Relaxed structures from a DFT study of N on Ge's site at the perfect screw dislocation in Ge (Fd-3m)

They can include metastable forms and reference structures, such as a clean host or a free molecule. Learned potentials proposed many of the starting structures, and made any amorphous part.

The defect in the dipole's cell (Ge575N, charge -1), relaxed in r2SCAN:
576
Lattice="21.2816 -19.7002 2.0054 20.7081 19.7002 -2.014 0 0 16.0607" pbc="T T T"
Ge 30.177 10.241 -1.008
Ge 27.847 9.455 -0.782
Ge 13.865 6.919 -0.663
Ge 13.867 9.381 -0.73
Ge 25.532 6.182 -0.574
Ge 16.189 10.211 -0.583
Ge 23.179 10.283 -0.572
Ge 25.489 13.587 -0.609
Ge 18.556 6.139 -0.492
Ge 20.872 6.982 -0.485
Ge 20.86 9.442 -0.525
Ge 16.185 12.671 -0.543
Ge 23.168 12.745 -0.514
Ge 18.501 13.51 -0.467
Ge 18.59 3.681 -0.349
Ge 18.473 15.968 -0.325
Ge 20.778 16.822 -0.306
Ge 14.191 -0.473 0.048
Ge 33.599 0.155 -0.018
Ge 16.45 0.381 -0.038
Ge 40.782 0.402 0.009
Ge 20.697 19.278 -0.048
Ge 5.83 0.474 0.089
Ge 25.756 -3.665 0.407
Ge 14.117 -2.938 0.373
Ge 30.383 0.37 0.369
Ge 5.711 2.924 0.376
Ge 36.006 3.552 0.421
Ge 28.077 -2.84 0.574
Ge 33.655 2.674 0.557
Ge 8.044 3.677 0.629
Ge 11.828 -6.3 0.747
Ge 11.837 -3.878 0.668
Ge 8.046 6.159 0.731
Ge 30.48 -6.934 0.864
Ge 31.357 6.949 0.868
Ge 31.36 9.414 0.946
Ge 10.361 9.435 1.005
Ge 9.475 -6.995 1.083
Ge 10.36 6.965 1.087
Ge 32.782 -6.106 1.219
Ge 29.025 3.765 1.231
Ge 29.018 6.205 1.176
Ge 12.695 10.218 1.23
Ge 32.782 -3.611 1.317
Ge 26.682 10.281 1.272
Ge 26.677 12.752 1.342
Ge 7.063 -2.776 1.44
Ge 12.753 2.802 1.403
Ge 15.051 6.112 1.392
Ge 24.364 7.005 1.443
Ge 17.363 9.404 1.441
Ge 24.353 9.466 1.416
Ge 15.072 3.65 1.545
Ge 22.046 6.166 1.528
Ge 17.373 6.945 1.488
Ge 19.681 10.244 1.482
Ge 19.669 12.702 1.533
Ge 15.018 13.482 1.46
Ge 21.983 13.546 1.52
Ge 4.749 -3.643 1.564
Ge 35.122 -2.93 1.633
Ge 26.727 2.901 1.562
Ge 10.753 -0.567 1.675
Ge 19.765 2.858 1.693
Ge 22.073 3.706 1.662
Ge 21.948 16.004 1.669
Ge 34.982 -0.487 1.937
Ge 26.738 0.44 1.86
Ge 17.545 -0.45 2.031
Ge 24.45 -0.398 1.959
Ge 2.275 0.437 1.993
Ge 12.971 0.373 1.962
Ge 19.85 0.403 1.969
Ge 37.297 0.37 2.015
Ge 6.969 -0.34 2.119
Ge 20.027 -16.843 2.281
Ge 22.335 -15.986 2.301
Ge 22.244 -3.697 2.3
Ge 17.597 -2.909 2.276
Ge 24.552 -2.843 2.342
Ge 22.317 -13.527 2.436
Ge 19.957 -7.006 2.439
Ge 22.274 -6.157 2.447
Ge 15.289 -3.756 2.382
Ge 37.246 2.816 2.368
Ge 4.537 3.741 2.39
Ge 17.631 -12.795 2.483
Ge 24.633 -12.683 2.512
Ge 17.638 -10.324 2.531
Ge 24.637 -10.221 2.545
Ge 19.959 -9.471 2.485
Ge 15.302 -6.215 2.523
Ge 15.303 -13.657 2.576
Ge 26.965 -6.916 2.622
Ge 10.626 -2.894 2.614
Ge 12.985 -9.507 2.735
Ge 26.954 -9.374 2.685
Ge 12.989 -7.054 2.741
Ge 29.335 -3.652 2.704
Ge 32.522 3.633 2.682
Ge 29.305 -6.122 2.817
Ge 9.198 3.01 2.764
Ge 32.539 6.103 2.809
Ge 9.099 0.598 3.049
Ge 30.141 0.573 2.991
Ge 30.179 10.256 3.01
Ge 33.977 -7.023 3.23
Ge 8.301 -6.134 3.161
Ge 30.181 2.986 3.215
Ge 11.548 6.121 3.167
Ge 27.857 6.992 3.245
Ge 27.851 9.457 3.249
Ge 8.315 -3.657 3.284
Ge 11.551 3.649 3.312
Ge 13.865 9.404 3.291
Ge 31.649 -2.879 3.373
Ge 25.531 6.188 3.444
Ge 13.873 6.939 3.357
Ge 16.193 10.213 3.436
Ge 23.175 10.276 3.44
Ge 25.485 13.574 3.393
Ge 18.548 6.132 3.52
Ge 20.866 6.975 3.526
Ge 20.855 9.435 3.487
Ge 16.184 12.67 3.477
Ge 23.165 12.737 3.497
Ge 36.294 -3.766 3.62
Ge 3.543 -2.838 3.635
Ge 16.262 2.826 3.616
Ge 25.552 3.73 3.565
Ge 18.499 13.514 3.552
Ge 38.594 -2.915 3.714
Ge 23.244 2.89 3.689
Ge 18.578 3.672 3.661
Ge 18.475 15.973 3.7
Ge 20.778 16.825 3.718
Ge 27.992 -0.348 3.87
Ge 23.318 0.435 3.95
Ge 38.527 -0.459 3.966
Ge 3.369 -0.394 3.99
Ge 21.026 -0.42 3.998
Ge 16.311 0.377 3.984
Ge 40.826 0.398 4.007
Ge 20.686 19.278 4.006
Ge 13.992 -0.487 4.097
Ge 33.982 0.36 4.066
Ge 5.629 0.459 4.07
Ge 23.513 -16.809 4.281
Ge 18.851 -16.032 4.325
Ge 18.767 -3.731 4.3
Ge 21.073 -2.876 4.272
Ge 18.792 -6.19 4.439
Ge 25.752 -3.64 4.417
Ge 14.114 -2.937 4.387
Ge 31.773 -0.577 4.364
Ge 5.708 2.923 4.394
Ge 36.063 3.64 4.44
Ge 18.828 -13.572 4.466
Ge 25.805 -13.502 4.522
Ge 21.145 -12.723 4.454
Ge 21.141 -10.261 4.495
Ge 23.46 -9.416 4.536
Ge 16.478 -7.033 4.518
Ge 23.457 -6.954 4.482
Ge 28.07 -2.782 4.541
Ge 14.159 -12.799 4.631
Ge 16.478 -9.495 4.554
Ge 25.777 -6.107 4.58
Ge 11.781 -3.69 4.644
Ge 33.747 2.792 4.581
Ge 28.126 -12.684 4.696
Ge 14.164 -10.341 4.694
Ge 28.13 -10.227 4.71
Ge 11.783 -6.171 4.748
Ge 7.988 3.861 4.686
Ge 7.999 6.281 4.764
Ge 30.471 -6.986 4.895
Ge 31.355 6.949 4.883
Ge 30.46 -9.445 4.966
Ge 10.365 9.43 5.028
Ge 31.358 9.414 4.959
Ge 9.469 -6.976 5.107
Ge 10.355 6.971 5.099
Ge 32.825 -6.295 5.237
Ge 29.033 6.162 5.224
Ge 32.834 -3.877 5.315
Ge 29.024 3.696 5.315
Ge 12.698 10.205 5.279
Ge 26.667 10.301 5.282
Ge 7.073 -2.817 5.423
Ge 15.046 6.107 5.415
Ge 24.348 9.467 5.431
Ge 26.662 12.76 5.359
Ge 12.763 2.766 5.452
Ge 22.039 6.169 5.541
Ge 17.373 6.937 5.507
Ge 24.355 7.007 5.457
Ge 17.364 9.398 5.459
Ge 19.684 10.241 5.499
Ge 19.673 12.703 5.549
Ge 15.017 13.484 5.481
Ge 21.99 13.548 5.535
Ge 4.754 -3.663 5.567
Ge 35.114 -2.945 5.624
Ge 26.705 2.915 5.588
Ge 15.079 3.635 5.57
Ge 9.066 0.553 5.695
Ge 19.758 2.859 5.703
Ge 22.065 3.71 5.673
Ge 21.959 16.01 5.685
Ge 26.813 0.463 5.868
Ge 17.545 -0.454 5.992
Ge 35.182 -0.484 5.982
Ge 6.848 -0.387 5.986
Ge 24.501 -0.389 5.982
Ge 19.832 0.403 5.951
Ge 37.437 0.369 6.041
Ge 12.856 0.329 6.128
Ge 2.279 0.434 6.066
Ge 20.036 -16.848 6.293
Ge 22.343 -15.997 6.313
Ge 22.249 -3.688 6.316
Ge 17.591 -2.909 6.281
Ge 22.323 -13.536 6.45
Ge 15.286 -3.76 6.401
Ge 24.559 -2.834 6.364
Ge 37.27 2.816 6.376
Ge 4.535 3.74 6.404
Ge 17.656 -12.758 6.5
Ge 24.638 -12.692 6.527
Ge 17.651 -10.298 6.548
Ge 19.969 -9.454 6.504
Ge 19.962 -6.994 6.458
Ge 15.304 -6.219 6.53
Ge 22.278 -6.148 6.465
Ge 15.338 -13.6 6.602
Ge 24.632 -10.233 6.559
Ge 26.951 -6.95 6.628
Ge 9.198 2.879 6.634
Ge 12.98 -9.5 6.72
Ge 26.957 -9.416 6.693
Ge 12.982 -7.039 6.705
Ge 29.27 -3.665 6.677
Ge 32.508 3.632 6.707
Ge 29.275 -6.134 6.823
Ge 10.629 -3.021 6.778
Ge 32.526 6.106 6.827
Ge 31.713 -0.624 6.954
Ge 30.176 10.25 7.025
Ge 10.726 -0.61 7.063
Ge 8.281 -6.131 7.186
Ge 31.621 -3.034 7.229
Ge 11.528 6.118 7.18
Ge 27.834 7.034 7.237
Ge 27.839 9.481 7.249
Ge 33.983 -7.047 7.302
Ge 8.277 -3.66 7.332
Ge 30.18 2.894 7.316
Ge 11.511 3.642 7.299
Ge 13.862 9.39 7.325
Ge 13.863 6.925 7.38
Ge 25.493 13.58 7.422
Ge 18.559 6.138 7.54
Ge 25.524 6.196 7.456
Ge 20.876 6.979 7.547
Ge 20.862 9.439 7.507
Ge 16.19 10.209 7.452
Ge 23.182 10.28 7.46
Ge 16.184 12.667 7.493
Ge 23.17 12.743 7.518
Ge 36.28 -3.76 7.627
Ge 3.564 -2.843 7.644
Ge 16.286 2.831 7.642
Ge 25.533 3.741 7.59
Ge 18.499 13.511 7.568
Ge 38.582 -2.912 7.734
Ge 23.228 2.893 7.701
Ge 18.595 3.68 7.684
Ge 18.47 15.971 7.712
Ge 20.775 16.823 7.73
Ge 33.832 0.301 7.925
Ge 23.275 0.436 7.938
Ge 38.518 -0.461 8.04
Ge 3.503 -0.393 8.023
Ge 20.979 -0.42 7.999
Ge 27.827 -0.393 7.986
Ge 16.459 0.383 7.994
Ge 20.683 19.278 8.007
Ge 14.198 -0.471 8.078
Ge 40.799 0.401 8.053
Ge 5.825 0.473 8.125
Ge 30.028 0.583 8.218
Ge 23.508 -16.807 8.309
Ge 18.865 -16.025 8.339
Ge 18.761 -3.724 8.313
Ge 21.068 -2.874 8.286
Ge 25.75 -3.66 8.431
Ge 14.12 -2.936 8.404
Ge 5.708 2.924 8.41
Ge 36.06 3.616 8.44
Ge 18.838 -13.567 8.479
Ge 25.806 -13.501 8.548
Ge 21.151 -12.721 8.466
Ge 21.144 -10.262 8.509
Ge 16.47 -7.03 8.536
Ge 23.454 -6.96 8.498
Ge 18.785 -6.185 8.455
Ge 14.148 -12.778 8.648
Ge 16.475 -9.49 8.572
Ge 23.46 -9.419 8.551
Ge 25.772 -6.122 8.592
Ge 28.064 -2.816 8.58
Ge 33.744 2.747 8.562
Ge 14.149 -10.309 8.708
Ge 11.84 -3.875 8.698
Ge 8.043 3.678 8.663
Ge 28.12 -12.663 8.763
Ge 28.125 -10.21 8.756
Ge 11.83 -6.296 8.778
Ge 8.044 6.16 8.766
Ge 30.46 -6.97 8.904
Ge 31.355 6.963 8.905
Ge 30.46 -9.434 8.981
Ge 10.359 9.439 9.046
Ge 31.363 9.425 8.979
Ge 9.476 -6.989 9.113
Ge 10.359 6.968 9.124
Ge 28.999 6.274 9.225
Ge 32.783 -6.189 9.25
Ge 32.775 -3.732 9.336
Ge 28.991 3.859 9.288
Ge 12.684 10.245 9.29
Ge 26.684 10.28 9.316
Ge 12.755 2.803 9.435
Ge 15.052 6.114 9.429
Ge 26.679 12.751 9.38
Ge 7.064 -2.777 9.472
Ge 17.375 6.944 9.521
Ge 24.366 7.006 9.482
Ge 17.364 9.404 9.475
Ge 24.355 9.466 9.451
Ge 19.683 10.243 9.515
Ge 15.009 13.49 9.488
Ge 4.751 -3.648 9.597
Ge 35.093 -2.939 9.629
Ge 26.711 2.923 9.589
Ge 15.074 3.651 9.579
Ge 22.049 6.165 9.564
Ge 19.669 12.702 9.565
Ge 21.984 13.544 9.551
Ge 10.757 -0.566 9.706
Ge 19.769 2.857 9.73
Ge 22.077 3.705 9.703
Ge 21.947 16.003 9.702
Ge 26.626 0.465 9.908
Ge 34.935 -0.495 9.978
Ge 24.375 -0.393 10.003
Ge 2.266 0.438 10.039
Ge 12.975 0.373 9.994
Ge 19.857 0.403 10.013
Ge 37.261 0.359 10.045
Ge 17.551 -0.45 10.068
Ge 6.97 -0.341 10.15
Ge 20.032 -16.843 10.316
Ge 22.338 -15.986 10.335
Ge 22.245 -3.695 10.331
Ge 17.601 -2.908 10.309
Ge 15.293 -3.754 10.414
Ge 24.55 -2.836 10.371
Ge 37.242 2.811 10.396
Ge 4.537 3.746 10.425
Ge 22.318 -13.527 10.468
Ge 17.653 -12.768 10.511
Ge 24.632 -12.683 10.544
Ge 19.968 -9.46 10.517
Ge 19.961 -6.999 10.471
Ge 22.276 -6.152 10.48
Ge 15.333 -13.614 10.602
Ge 17.65 -10.306 10.562
Ge 24.634 -10.223 10.576
Ge 26.958 -6.919 10.649
Ge 15.305 -6.212 10.555
Ge 10.628 -2.893 10.646
Ge 26.949 -9.375 10.715
Ge 29.323 -3.648 10.703
Ge 32.54 3.627 10.691
Ge 12.988 -9.5 10.767
Ge 12.992 -7.048 10.772
Ge 29.288 -6.113 10.841
Ge 30.155 0.56 10.776
Ge 9.199 3.011 10.795
Ge 32.548 6.095 10.83
Ge 30.181 10.256 11.047
Ge 9.102 0.599 11.079
Ge 8.302 -6.133 11.194
Ge 30.193 2.953 11.182
Ge 11.549 6.123 11.2
Ge 33.954 -6.984 11.311
Ge 8.317 -3.657 11.316
Ge 31.617 -2.81 11.274
Ge 11.552 3.65 11.344
Ge 27.861 6.993 11.313
Ge 13.861 9.414 11.331
Ge 27.854 9.459 11.302
Ge 13.872 6.945 11.393
Ge 25.486 13.573 11.427
Ge 25.534 6.189 11.486
Ge 20.857 9.434 11.52
Ge 16.19 10.222 11.466
Ge 23.176 10.275 11.475
Ge 16.178 12.681 11.506
Ge 23.166 12.735 11.529
Ge 36.272 -3.757 11.631
Ge 16.266 2.822 11.647
Ge 25.564 3.731 11.611
Ge 18.55 6.131 11.553
Ge 20.868 6.974 11.559
Ge 18.495 13.518 11.581
Ge 38.573 -2.908 11.742
Ge 3.544 -2.841 11.667
Ge 23.255 2.889 11.732
Ge 18.581 3.671 11.695
Ge 18.463 15.978 11.725
Ge 20.769 16.827 11.746
Ge 28.019 -0.299 11.817
Ge 38.451 -0.454 12.027
Ge 3.373 -0.395 12.024
Ge 16.315 0.374 12.019
Ge 23.323 0.436 12.022
Ge 20.678 19.281 12.031
Ge 13.995 -0.488 12.13
Ge 21.031 -0.418 12.054
Ge 33.755 0.281 12.072
Ge 40.775 0.398 12.058
Ge 5.632 0.46 12.102
Ge 23.511 -16.806 12.317
Ge 18.773 -3.729 12.333
Ge 21.08 -2.875 12.308
Ge 18.847 -16.033 12.357
Ge 25.777 -3.618 12.441
Ge 14.116 -2.938 12.419
Ge 31.491 -0.62 12.404
Ge 5.71 2.925 12.425
Ge 18.83 -13.571 12.497
Ge 21.147 -12.719 12.486
Ge 21.146 -10.256 12.528
Ge 23.468 -6.943 12.515
Ge 18.794 -6.188 12.472
Ge 28.09 -2.72 12.542
Ge 36.038 3.616 12.462
Ge 25.807 -13.495 12.555
Ge 16.481 -9.491 12.585
Ge 23.466 -9.407 12.568
Ge 16.48 -7.031 12.55
Ge 25.79 -6.085 12.609
Ge 33.728 2.737 12.591
Ge 14.164 -12.793 12.657
Ge 28.129 -12.671 12.729
Ge 14.167 -10.337 12.724
Ge 28.136 -10.209 12.741
Ge 11.783 -3.69 12.676
Ge 7.989 3.866 12.717
Ge 11.785 -6.171 12.781
Ge 8.002 6.287 12.794
Ge 30.476 -6.944 12.923
Ge 31.364 6.932 12.908
Ge 30.462 -9.412 13
Ge 31.36 9.402 12.99
Ge 9.47 -6.975 13.141
Ge 10.357 6.982 13.129
Ge 10.366 9.446 13.055
Ge 32.787 -6.143 13.306
Ge 29.064 6.092 13.264
Ge 12.689 10.244 13.307
Ge 26.667 10.301 13.325
Ge 32.757 -3.663 13.351
Ge 29.089 3.591 13.351
Ge 15.049 6.099 13.439
Ge 26.662 12.761 13.397
Ge 7.074 -2.817 13.454
Ge 12.763 2.764 13.481
Ge 17.372 6.939 13.535
Ge 24.356 7.005 13.495
Ge 17.363 9.402 13.486
Ge 24.349 9.465 13.466
Ge 19.683 10.243 13.527
Ge 15.012 13.498 13.511
Ge 4.755 -3.665 13.599
Ge 35.096 -2.946 13.642
Ge 26.741 2.897 13.624
Ge 15.08 3.629 13.597
Ge 22.04 6.168 13.576
Ge 19.673 12.704 13.575
Ge 21.99 13.549 13.563
Ge 9.069 0.553 13.722
Ge 19.761 2.858 13.738
Ge 22.07 3.71 13.71
Ge 21.957 16.011 13.71
Ge 26.933 0.449 13.909
Ge 17.546 -0.456 14.031
Ge 34.984 -0.508 14.006
Ge 6.853 -0.388 14.014
Ge 24.581 -0.385 14.035
Ge 19.832 0.403 13.997
Ge 2.275 0.437 14.093
Ge 37.285 0.355 14.106
Ge 12.854 0.327 14.157
Ge 20.025 -16.845 14.33
Ge 22.338 -15.991 14.347
Ge 22.264 -3.684 14.349
Ge 17.592 -2.911 14.314
Ge 15.287 -3.762 14.433
Ge 24.58 -2.833 14.395
Ge 37.232 2.803 14.411
Ge 4.536 3.746 14.433
Ge 22.327 -13.527 14.482
Ge 17.647 -12.767 14.529
Ge 19.968 -9.455 14.535
Ge 19.966 -6.994 14.49
Ge 22.284 -6.145 14.496
Ge 15.329 -13.618 14.626
Ge 24.647 -12.672 14.559
Ge 17.649 -10.304 14.578
Ge 24.652 -10.205 14.591
Ge 15.303 -6.221 14.562
Ge 26.984 -9.365 14.723
Ge 12.982 -7.044 14.737
Ge 27.002 -6.879 14.659
Ge 29.356 -3.483 14.703
Ge 9.2 2.878 14.661
Ge 32.538 3.618 14.714
Ge 12.981 -9.506 14.752
Ge 10.628 -3.022 14.809
Ge 29.343 -6.011 14.851
Ge 32.535 6.094 14.855
Ge 10.724 -0.611 15.092
Ge 8.281 -6.131 15.218
Ge 11.528 6.117 15.205
Ge 33.965 -6.99 15.326
Ge 11.511 3.642 15.327
Ge 27.852 6.997 15.26
Ge 8.277 -3.66 15.363
Ge 31.678 -2.544 15.353
Ge 30.292 2.733 15.365
Ge 25.553 3.724 15.618
Ge 36.266 -3.747 15.656
Ge 3.563 -2.841 15.671
Ge 16.283 2.828 15.67
Ge 23.242 2.888 15.732
Ge 38.573 -2.911 15.763
N 31.867 -0.671 15.871
Ge 38.492 -0.458 16.048
Ge 3.51 -0.391 16.044
Ge 21.005 -0.42 16.033
Ge 28.05 -0.425 16.039
Ge 23.315 0.432 15.972
Ge 23.509 -16.803 16.338
Ge 18.764 -3.724 16.344
Ge 21.073 -2.874 16.315
Ge 18.839 -16.037 16.373
Ge 18.825 -13.577 16.51
Ge 21.142 -12.726 16.497
Ge 21.142 -10.266 16.539
Ge 23.46 -6.96 16.527
Ge 18.785 -6.186 16.485
Ge 25.812 -13.493 16.577
Ge 16.474 -9.495 16.601
Ge 23.461 -9.419 16.581
Ge 16.47 -7.033 16.567
Ge 25.782 -6.121 16.624
Ge 14.151 -12.789 16.676
Ge 14.15 -10.318 16.739
Ge 28.125 -12.65 16.791
Ge 28.135 -10.191 16.782
Ge 30.469 -9.409 17.006
